First-principles data

[r2SCAN] Sn₂Pd₃Ba in P6mm: net magnetization = 0.00 Bohr magnetons per atom